Simulation summary

AgZrTeO₆ [C2/c] by HSE => calculated least direct gap 2.04 eV, calculated band gap with spin-orbit coupling 1.94 eV
Cu₃ScSe₃ [R-3] by r²SCAN => calculated least direct gap 1.09 eV